Simulation summary

CdI2-type TiTe₂, uniaxial strain ∥ [11-20]: -0.5%
functional: r²SCAN+rVV10
density of states within about 0.2 eV of the Fermi energy: 0.419 states/eV per atom
average electron speed at the Fermi level: 4.109 10⁵ m/s

V2MoNi (space group P4/mmm), at 1.5 GPa
functional: PBEsol
density of states within about 0.2 eV of the Fermi energy: 1.258 states/eV per atom

Ge6 W1 Zr2 (space group C222)
functional: r²SCAN
density of states within about 0.2 eV of the Fermi energy: 0.245 states/eV per atom
Hill-averaged shear modulus G_H: 104.3 GPa
polycrystalline Young's modulus (Hill): 250.3 GPa
Poisson's ratio (Voigt–Reuss–Hill average): 0.200
isotropic aggregate V_P: 5.641 km s⁻¹
polycrystalline shear wave velocity: 3.456 km s⁻¹

Bi1 Y1 (space group Pm-3m), constrained to the ScBi lattice
functional: r²SCAN
density of states within about 0.2 eV of the Fermi energy: 0.875 states/eV per atom

Co2 W1 (space group C2/m), external pressure of 6 GPa
functional: r²SCAN+SOC
density of states within about 0.2 eV of the Fermi energy: 0.989 states/eV per atom

Mn1 Pt4 Zn1 (space group P4/mmm)
functional: PBEsol+SOC
remark: not the ground state
density of states within about 0.2 eV of the Fermi energy: 0.755 states/eV per atom
maximum spin magnetic moment on a single atom: 3.459 Bohr magnetons
maximum magnitude of the site-projected orbital moment: 0.066 Bohr magnetons

Al1 Pd2 Pt1 (space group Fmmm)
functional: HSE06
density of states within about 0.2 eV of the Fermi energy: 0.322 states/eV per atom

HfZrLiCuSn4 (space group Pmm2)
functional: PBEsol
density of states within about 0.2 eV of the Fermi energy: 0.479 states/eV per atom

Ti4O5 (space group I4/m), +2% biaxial strain in the (100) plane, other dimensions held
functional: HSE06
density of states within about 0.2 eV of the Fermi energy: 0.293 states/eV per atom
strain energy E_s: 10.87 meV atom⁻¹
avg. in-plane stress (+ = tension): 10.26 GPa

C1 Hf6 N2 (space group P-31m), (10-10)-plane biaxial strain: -1.5%, cell clamped out of plane
functional: r²SCAN+SOC
density of states within about 0.2 eV of the Fermi energy: 0.786 states/eV per atom
strain energy E_s: 10.15 meV atom⁻¹
avg. in-plane stress (+ = tension): -7.076 GPa

Cr1 Sb2 Se6 (space group R3)
functional: HSE06
density of states within about 0.2 eV of the Fermi energy: 0.187 states/eV per atom
spin polarization near E_F: -15.52 %
maximum spin magnetic moment on a single atom: 3.060 Bohr magnetons

Pb3Ge7 (space group I-4m2)
functional: LDA
density of states within about 0.2 eV of the Fermi energy: 0.409 states/eV per atom

Cu1 Mn3 Pt4 (space group P4/mmm)
functional: HSE06
remark: not the ground state; doubtful: it relaxed to a cell whose proportions differ from the given one's by over 8%
density of states within about 0.2 eV of the Fermi energy: 0.209 states/eV per atom
spin polarization near E_F: -11.57 %
maximum spin magnetic moment on a single atom: 4.385 Bohr magnetons

Co2 Si2 Zr1 (space group I4/mmm), (100)-plane biaxial strain: +3%, cell clamped out of plane
functional: r²SCAN
density of states within about 0.2 eV of the Fermi energy: 0.481 states/eV per atom
avg. in-plane stress (+ = tension): 12.16 GPa

Co2 Li1 Sc4 (space group R-3m)
functional: PBEsol
density of states within about 0.2 eV of the Fermi energy: 0.911 states/eV per atom
Hill-averaged shear modulus G_H: 17.97 GPa
polycrystalline Young's modulus (Hill): 50.27 GPa
C11: 103.5 GPa
C12: 61.73 GPa
C13: 79.33 GPa

Al1 Fe3 (space group I4/mmm)
functional: OFR2
density of states within about 0.2 eV of the Fermi energy: 0.822 states/eV per atom
spin polarization near E_F: -51.89 %
maximum spin magnetic moment on a single atom: 2.346 Bohr magnetons
experiment: Al1 Fe3 (phase not stated): ordered moment = 1.46 μB (for Fe, Fe_A site, simple-cubic sublattice, neutron diffraction)

HfZr2S3Te3 (space group Cm), +1.2% biaxial strain in the (001) plane
functional: LDA
density of states within about 0.2 eV of the Fermi energy: 0.177 states/eV per atom

Hg1 In1 Pd1 Pt1 (space group Pmmm), external pressure of 8 GPa
functional: r²SCAN
density of states within about 0.2 eV of the Fermi energy: 0.398 states/eV per atom
average electron speed at the Fermi level: 7.316 10⁵ m/s

Fe1 Ir1 Si2 Y1 (space group I-4m2), -2% (001) biaxial strain
functional: PBEsol
density of states within about 0.2 eV of the Fermi energy: 0.543 states/eV per atom
strain energy E_s: 12.91 meV atom⁻¹
avg. in-plane stress (+ = tension): -6.498 GPa

Ni1 Pd2 Ta1 (space group I4/mmm)
functional: LDA
density of states within about 0.2 eV of the Fermi energy: 0.391 states/eV per atom
average electron speed at the Fermi level: 4.654 10⁵ m/s

Fe1 Ge2 Sc1 Zr1 (space group C2/m)
functional: GAM
density of states within about 0.2 eV of the Fermi energy: 0.775 states/eV per atom

Cd1 Co1 Mn1 Si1 (space group P4mm), +3.6% (100) biaxial strain
functional: WC
density of states within about 0.2 eV of the Fermi energy: 0.435 states/eV per atom
average electron speed at the Fermi level: 3.913 10⁵ m/s
spin polarization near E_F: -8.71 %
maximum spin magnetic moment on a single atom: 2.599 Bohr magnetons

C1 Mo2 N3 Ta2 (space group P3m1), uniaxial strain ∥ [0001]: -1%
functional: r²SCAN
density of states within about 0.2 eV of the Fermi energy: 0.303 states/eV per atom
strain energy E_s: 2.375 meV atom⁻¹
σ_uniaxial (tensile > 0): -7.037 GPa

Ca6 Eu1 (space group R-3)
functional: r²SCAN
density of states within about 0.2 eV of the Fermi energy: 1.154 states/eV per atom
spin polarization near E_F: 14.77 %
maximum spin magnetic moment on a single atom: 7.368 Bohr magnetons